DFT results

With SevenNet-0 (machine-learned potential), we obtain for tetragonal manganese disilicide (MnSi2) (I4/mmm, #139) a shear modulus (Hill average) of 83.36 GPa, a Young's modulus (Hill average) of 224.9 GPa, an elastic constant C11 of 272.1 GPa, an elastic constant C12 of 206.4 GPa, an elastic constant C13 of 189.5 GPa and an elastic constant C33 of 636.4 GPa.

With MACE-MPA-0 (machine-learned potential), we obtain for monoclinic C2 Mn1 Sc2 (C2/m, #12) a shear modulus (Hill average) of 69.57 GPa, a Young's modulus (Hill average) of 175.2 GPa, a Poisson's ratio (Hill average) of 0.259, a longitudinal speed of sound in a polycrystal of 7.103 km/s, a transverse speed of sound in a polycrystal of 4.050 km/s and an elastic Debye temperature of 566.7 K.

Calculations on orthorhombic ordered Cd0.5Zn0.5S0.75Se0.25 (Fmm2, #42) with PET-OMat-S (machine-learned potential) yield a shear modulus (Hill average) of 23.53 GPa, a Young's modulus (Hill average) of 62.06 GPa and a Poisson's ratio (Hill average) of 0.319.

With PET-OMat-S (machine-learned potential), we obtain for PdCo2Ge2 (P4/mbm) a shear modulus (Hill average) of 63.24 GPa, a Young's modulus (Hill average) of 168.8 GPa, an elastic constant C11 of 267.1 GPa, an elastic constant C12 of 139.7 GPa, an elastic constant C13 of 108.7 GPa and an elastic constant C33 of 281.5 GPa.

With r²SCAN, we obtain for monoclinic ordered BeSiAs0.5P1.5 (Pm, #6) a shear modulus (Hill average) of 70.19 GPa, a Young's modulus (Hill average) of 168.3 GPa, an energy of mixing from BeSiP2 and BeSiAs2 in the Pmn21 structure of 6.758 meV/atom, a Poisson's ratio (Hill average) of 0.199, a longitudinal speed of sound in a polycrystal of 8.003 km/s and a transverse speed of sound in a polycrystal of 4.907 km/s.

With rVV10, we obtain for As2OS2 (P1) a shear modulus (Hill average) of 11.46 GPa, a Young's modulus (Hill average) of 28.94 GPa and a Poisson's ratio (Hill average) of 0.262.

Calculations on rhombohedral Bi1 O3 Sr1 (R3, #146) with r²SCAN yield a shear modulus (Hill average) of 36.76 GPa, a Young's modulus (Hill average) of 97.73 GPa, an elastic constant C11 of 169.4 GPa, an elastic constant C12 of 106.7 GPa, an elastic constant C13 of 59.24 GPa and an elastic constant C33 of 111.7 GPa.

With MACE-MPA-0 (machine-learned potential), we obtain for hexagonal Al3 Mg3 Pd1 Sn2 (P-62m, #189) a shear modulus (Hill average) of 18.34 GPa, a Young's modulus (Hill average) of 49.71 GPa, an elastic constant C11 of 79.01 GPa, an elastic constant C12 of 47.43 GPa, an elastic constant C13 of 46.47 GPa and an elastic constant C33 of 75.81 GPa.

Calculations on monoclinic strontium metavanadate (SrV2O6) (C2/c, #15) with GGA-PBEsol yield a shear modulus (Hill average) of 11.98 GPa, a Young's modulus (Hill average) of 31.66 GPa, a Poisson's ratio (Hill average) of 0.322, a longitudinal speed of sound in a polycrystal of 3.913 km/s and a transverse speed of sound in a polycrystal of 2.006 km/s.

With PET-OMat-S (machine-learned potential), we obtain for monoclinic La1 P1 Sb5 Y5 (Cm, #8) a shear modulus (Hill average) of 32.99 GPa, a Young's modulus (Hill average) of 83.45 GPa, a highest zone-centre vibration of the computed cell of 226.4 cm⁻¹, an energy of mixing from La6PSb5 and Y6PSb5 in the C2/m structure of 2.054 meV/atom, a Poisson's ratio (Hill average) of 0.265 and a longitudinal speed of sound in a polycrystal of 4.233 km/s.

Calculations on tetragonal Ag1 S8 V4 (I-4m2, #119) with MACE-MPA-0 (machine-learned potential) yield a shear modulus (Hill average) of 24.31 GPa, a Young's modulus (Hill average) of 63.12 GPa, an elastic constant C11 of 88.37 GPa, an elastic constant C12 of 27.68 GPa, an elastic constant C13 of 40.80 GPa and an elastic constant C33 of 73.79 GPa.

With r²SCAN, we obtain for orthorhombic Ba1 Ga1 In1 O4 (Imma, #74) a shear modulus (Hill average) of 25.63 GPa, a Young's modulus (Hill average) of 72.10 GPa, a Poisson's ratio (Hill average) of 0.407, a longitudinal speed of sound in a polycrystal of 5.106 km/s, a transverse speed of sound in a polycrystal of 2.026 km/s and an elastic Debye temperature of 279.2 K.

Calculations on triclinic Ba2 S1 Sr4 Te5 (P-1, #2) with HSE yield a shear modulus (Hill average) of 21.18 GPa, a Young's modulus (Hill average) of 52.69 GPa, an energy of mixing from BaSr2S3 and BaSr2Te3 in the C2/c structure of 25.99 meV/atom, a Poisson's ratio (Hill average) of 0.244, a longitudinal speed of sound in a polycrystal of 3.635 km/s and a transverse speed of sound in a polycrystal of 2.115 km/s.

With PET-OMat-S (machine-learned potential), we obtain for monoclinic ordered Bi3Sb2Se0.5S0.5 (C2/m, #12) a shear modulus (Hill average) of 16.04 GPa, a Young's modulus (Hill average) of 43.88 GPa, a highest zone-centre vibration of the computed cell of 159.0 cm⁻¹, a Poisson's ratio (Hill average) of 0.368, a longitudinal speed of sound in a polycrystal of 3.046 km/s and a transverse speed of sound in a polycrystal of 1.392 km/s.

Calculations on orthorhombic Cu1 Pd12 Pt1 Ta1 V1 (Immm, #71) with PET-OMAD-S (machine-learned potential) yield a shear modulus (Hill average) of 77.26 GPa, a Young's modulus (Hill average) of 205.9 GPa, a highest zone-centre vibration of the computed cell of 223.0 cm⁻¹, an energy of mixing from V2CuPtPd12 and Ta2CuPtPd12 in the I4/mmm structure of 1.670 meV/atom, a Poisson's ratio (Hill average) of 0.333 and a longitudinal speed of sound in a polycrystal of 4.910 km/s.

Calculations on HfTa2SiGe (Pmc21) with PET-MAD-S 1.6 (machine-learned potential) yield a shear modulus (Hill average) of 97.89 GPa, a Young's modulus (Hill average) of 244.5 GPa, a highest zone-centre vibration of the computed cell of 388.9 cm⁻¹, an energy of mixing from HfTa2Si2 and HfTa2Ge2 in the P4/mbm structure of -1.516 meV/atom, a Poisson's ratio (Hill average) of 0.249 and a longitudinal speed of sound in a polycrystal of 4.787 km/s.